{"compound": "ZnC4H4Se2S2", "space_group": "C2", "method": "r2SCAN", "highest zone-center phonon frequency of the computed cell [cm^-1]": 3073, "energy of mixing ΔE_mix (reference states: ZnC₄H₄S₄ and ZnC₄H₄Se₄, both in space group C2) [meV/atom]": 2.567}
{"compound": "tetragonal TaAl₂ intermetallic", "space_group": "P4/mmm", "method": "PET-OMat-S (machine-learned potential)", "highest zone-center phonon frequency of the computed cell [cm^-1]": 333.1}
{"compound": "monoclinic LaYTe₂F₂", "space_group": "P2/m", "method": "HSE06", "highest zone-center phonon frequency of the computed cell [cm^-1]": 414.7}
{"compound": "WTa3", "space_group": "Immm", "method": "EAM (force field)", "highest zone-center phonon frequency of the computed cell [cm^-1]": 174.1}
{"compound": "orthorhombic NaCN", "space_group": "Pnma", "method": "r2SCAN+D4", "highest zone-center phonon frequency of the computed cell [cm^-1]": 2160}
{"compound": "MgPbSn4SeS5", "space_group": "Pm", "method": "PBEsol", "highest zone-center phonon frequency of the computed cell [cm^-1]": 245.8}
{"compound": "LiMgSc2Pt2", "space_group": "P-1", "method": "PET-MAD-S 1.6 (machine-learned potential)", "highest zone-center phonon frequency of the computed cell [cm^-1]": 476.9, "energy of mixing ΔE_mix (reference states: MgScPt and LiScPt, both in space group Cmcm) [meV/atom]": -11.19}
{"compound": "tetragonal PdPtAl₄ intermetallic", "space_group": "P4/mmm", "method": "PBEsol", "highest zone-center phonon frequency of the computed cell [cm^-1]": 322.7, "energy of mixing ΔE_mix (reference states: PdAl₂ and PtAl₂, both in space group Fm3̄m) [meV/atom]": 1.764}
{"compound": "HfSnTiSe6", "space_group": "Cm", "method": "r2SCAN+D3(BJ)", "highest zone-center phonon frequency of the computed cell [cm^-1]": 275.5}
{"compound": "tetragonal Ga₂SSe₂", "space_group": "I4₁md", "method": "PBEsol", "highest zone-center phonon frequency of the computed cell [cm^-1]": 374.8, "hole conductivity effective mass (directional harmonic mean) [m_0]": 0.378}
{"compound": "RbAsH", "space_group": "P-1", "method": "PBEsol", "remark": "doubtful: it relaxed to a cell whose proportions differ from the given one's by over 8%", "highest zone-center phonon frequency of the computed cell [cm^-1]": 1933}
{"compound": "tetragonal In₂SeBr₆", "space_group": "I4/m", "method": "PET-OMat-S (machine-learned potential)", "highest zone-center phonon frequency of the computed cell [cm^-1]": 200.9}
{"compound": "triclinic Cu₂ZnGeTeSe₃", "space_group": "P1", "method": "r2SCAN", "highest zone-center phonon frequency of the computed cell [cm^-1]": 246.9, "energy of mixing ΔE_mix (reference states: Cu₂ZnGeTe₄ and Cu₂ZnGeSe₄, both in space group I4̄) [meV/atom]": 12.95}
{"compound": "AgCuCdGeSe3S", "space_group": "P1", "method": "r2SCAN", "highest zone-center phonon frequency of the computed cell [cm^-1]": 340.3, "energy of mixing ΔE_mix (reference states: AgCuCdGeSe₄ and AgCuCdGeS₄, both in space group I4̄) [meV/atom]": 2.013}
{"compound": "orthorhombic Ba₄AsBr₂Cl₃", "space_group": "Imm2", "method": "HSE06", "highest zone-center phonon frequency of the computed cell [cm^-1]": 162.6, "energy of mixing ΔE_mix (reference states: Ba₄AsBr₅ and Ba₄AsCl₅, both in space group Immm) [meV/atom]": 7.202}
{"compound": "trigonal HgGaSeI", "space_group": "P3m1", "method": "HSE06+D3", "highest zone-center phonon frequency of the computed cell [cm^-1]": 266.8}
{"compound": "cubic Li₃SO₄F", "space_group": "P4̄3m", "method": "r2SCAN", "highest zone-center phonon frequency of the computed cell [cm^-1]": 1139}
{"compound": "trigonal tin platinum sulfide Sn₂PtS₆", "space_group": "P3̄1m", "method": "r2SCAN+rVV10", "highest zone-center phonon frequency of the computed cell [cm^-1]": 338.1}
{"compound": "monoclinic sodium lithium cadmium iodide NaLiCdI₄", "space_group": "P2/m", "method": "r2SCAN", "highest zone-center phonon frequency of the computed cell [cm^-1]": 218.1, "energy of mixing ΔE_mix (reference states: Na₂CdI₄ and Li₂CdI₄, both in space group Cmmm) [meV/atom]": -0.755}
{"compound": "cubic PdSn₂ intermetallic", "space_group": "Fm3̄m", "method": "HSE06", "highest zone-center phonon frequency of the computed cell [cm^-1]": 163.9}
{"compound": "cubic magnesium mercury telluride Mg₃HgTe₄", "space_group": "P4̄3m", "method": "PET-OMat-S (machine-learned potential)", "highest zone-center phonon frequency of the computed cell [cm^-1]": 254.3, "energy of mixing ΔE_mix (reference states: HgTe and MgTe, both in space group F4̄3m) [meV/atom]": 6.176}
{"compound": "tetragonal Li₃Ag₃In₂Al₄Se₁₂", "space_group": "I4̄", "method": "HSE06", "highest zone-center phonon frequency of the computed cell [cm^-1]": 384.6, "energy of mixing ΔE_mix (reference states: Ag₃InAl₂Se₆ and Li₃InAl₂Se₆, both in space group I4̄) [meV/atom]": -2.474}
{"compound": "orthorhombic scandium indium bismuth oxide Sc₃InBi₂O₄", "space_group": "Amm2", "method": "SevenNet-0 (machine-learned potential)", "highest zone-center phonon frequency of the computed cell [cm^-1]": 618.9}
{"compound": "tetragonal silver cadmium tin sulfide Ag₂CdSnS₄", "space_group": "I4̄2m", "method": "vdW-DF-cx", "highest zone-center phonon frequency of the computed cell [cm^-1]": 325.6}
{"compound": "orthorhombic Mg₂LiCuV₂O₈", "space_group": "Amm2", "method": "r2SCAN+D3(BJ)-ATM", "highest zone-center phonon frequency of the computed cell [cm^-1]": 895.2, "energy of mixing ΔE_mix (reference states: MgCuVO₄ and MgLiVO₄, both in space group Cmcm) [meV/atom]": 0.774}
{"compound": "monoclinic MgCd₂STe₂", "space_group": "C2", "method": "r2SCAN", "highest zone-center phonon frequency of the computed cell [cm^-1]": 295.6}
{"compound": "Cu4TaNb3O12", "space_group": "C2", "method": "r2SCAN", "highest zone-center phonon frequency of the computed cell [cm^-1]": 891.5, "energy of mixing ΔE_mix (reference states: CuNbO₃ and CuTaO₃, both in space group C2/m) [meV/atom]": -1.699}
{"compound": "orthorhombic Lu₃ScS₃O₄", "space_group": "Amm2", "method": "HSE06", "highest zone-center phonon frequency of the computed cell [cm^-1]": 579.6, "energy of mixing ΔE_mix (reference states: Lu₄S₃O₄ and Sc₄S₃O₄, both in space group Amm2) [meV/atom]": -4.249}
{"compound": "cubic Rh₂SnPb₃ intermetallic", "space_group": "Pn3̄m", "method": "HSE06", "highest zone-center phonon frequency of the computed cell [cm^-1]": 149.3}
{"compound": "rhombohedral AgNS₃", "space_group": "R3m", "method": "PBEsol", "highest zone-center phonon frequency of the computed cell [cm^-1]": 823.9}
{"compound": "2H-SnS2", "space_group": "P-3m1", "method": "rVV10", "highest zone-center phonon frequency of the computed cell [cm^-1]": 313.4}
{"compound": "trigonal strontium lanthanum ruthenium oxide Sr₂LaRu₃O₉", "space_group": "P3̄m1", "method": "MACE-MPA-0 (machine-learned potential)", "highest zone-center phonon frequency of the computed cell [cm^-1]": 646.5}